Q: What does r2SCAN meta-GGA give for K2Sc12Ge3PS11 [#1]?
A: The heat of formation is -1.84 eV/atom.